Simulation summary

| Compound | Space group | Method | Calculated electronic band gap [eV] |
|---|---|---|---|
| Fe21Al2B6 | #225 | r2SCAN | 0.00 |